Calculated properties

Crystal, Space group, Case, Theory, Remark, Result
hydroxylated hexagonal La2O3(0001) (10.0 OH/nm²), -, "C atom (in C7H11NZr; bonded to 3 H and N; one of 2 alike) of the adsorbed product of the step O-H* + O-Zr(C5H5)(NMe2)2* → (O)2Zr(C5H5)(NMe2)* + HNMe2 (earlier: ZrCp(NMe2)3 binds at O-H and loses NMe2 as HNMe2), adsorbed at an areal density of 0.83/nm²", r2SCAN on r2SCAN+rVV10 geometries, "one of several forms of this termination; the surface is metastable, as it has a lower form; the product may have lower forms", Bader charge on C in the ground state 0.33 e; CLS_max − CLS_min for C 1s over like atoms (initial state) 0.09 eV
the first intermediate in the aqueous cleavage of the Ge-Si bond of GeH2(OH)-SiH3 (a cluster model of SiGe) by OH⁻ with N(CH3)4⁺, -, "3 further explicit waters, etchant at 1 mol/L, its parts already together, associative path; at this point: adduct", B3LYP-D4/C-PCM, -, germanium–silicon separation along the bond to the leaving group 2.385 Å
hafnium silicate, "I41/amd, #141", "(P_{Si} + La_{Hf}) complex, q = +1, S = 1/2, approximately C_2v symmetry", hybrid DFT (HSE06), -, summed spin population Σρ(Hf) -0.03 electrons; summed spin population Σρ(La) 0.03 electrons; summed spin population Σρ(O) 1.02 electrons; summed spin population Σρ(P) 0.00 electrons; summed spin population Σρ(Si) -0.02 electrons
Ni2Al3, "P-3m1, #164", "Si diffusion by exchange with a vacancy, Ni-site substitutional–vacancy pair, vacancy also on the Ni site", RPBE on r2SCAN geometries, "not checked against measurements; the whole cell distorts, so it may depend on the cell's size; an upper bound; activation energies built on it missed their lab check", "activation energy for migration in three dimensions 2.57 eV; peak energy of the highest impurity–vacancy exchange step, measured from the most strongly bound impurity–vacancy pair 1.41 eV"
surface reaction SiCl4* → SiCl3* + Cl* over Si-terminated Mo3Si(110) with a preadsorbed Cl density of 4.4 per nm², -, in-plane cell area 1.35 nm², RPBE//rev-vdW-DF2, not checked against measurements, Δ_rE for separately adsorbed species -0.82 eV
"amorphous mixed oxide of indium, gallium and zinc in the atomic proportions 1:4:1", -, "O atom (bonded to 1 Ga and 2 Zn; 2.65 Å from the defect) at interstitial H (charge -1; as H on metal; nearest metals Zn at 1.7 Å, Zn at 1.7 Å, Ga at 2.6 Å, Ga at 3.1 Å and In at 3.3 Å)", HSE06 on r2SCAN geometries, such values missed their lab check; a learned potential made the glass; usually not the lowest form at this charge, C_Q(¹⁷O) -4.81 MHz
amorphous Ga-Zn oxide (Ga:Zn = 1:1), -, "O atom (neighbours Ga at 1.81 Å (which has 4 O), Zn at 1.90 Å (4 O), Zn at 1.99 Å (4 O)), defect-free, quenched sample 6, 1 eV broadening, energy scale calibrated to ZnO's measured peak", LAK with a full core hole on r2SCAN geometries, not checked against measurements; a learned potential made the glass, X-ray absorption cross-section σ at O K-edge peak 1 of 2 1.31 Mb; absolute height of the 2nd of 2 peaks in the oxygen K-edge absorption spectrum 0.46 Mb
all-amorphous HfO2-on-InGaZnO4 stack, -, "O vacancy (charge +2; 3.3 Å into the amorphous HfO2 from the interface; nearest its centre are O at 2.2 Å, O at 2.3 Å and O at 2.4 Å) in a stack", PBEsol on HSE06 geometries, atoms' shifts narrowly missed their lab check; one small model of the interface, defect-induced initial-state O 1s CLS of a single atom at 3.4 Å from the centre of the defect 0.29 eV; defect-induced initial-state Hf 4f CLS of a single atom at 3.6 Å from the centre of the defect 0.23 eV; defect-induced initial-state Hf 4f CLS of a single atom at 3.7 Å from the centre of the defect 0.25 eV